- amorphous C0.6B0.18N0.17H0.05 (density 2.467 g/cm³): r²SCAN+rVV10 (remark: a learned potential made the glass) harmonic heat capacity (100 K) 0.132 J/(g K), harmonic heat capacity (150 K) 0.285 J/(g K), harmonic heat capacity (200 K) 0.459 J/(g K), harmonic heat capacity (250 K) 0.636 J/(g K), harmonic heat capacity (300 K) 0.804 J/(g K), harmonic heat capacity (400 K) 1.10 J/(g K)